First-principles data

| Formula | Space group | Method | Formation energy [eV atom⁻¹] |
|---|---|---|---|
| Al4GaN3As2 | #1 | DFT-PBEsol | -0.70 |
| Au3Ag2In | #10 | DFT-r2SCAN | -0.11 |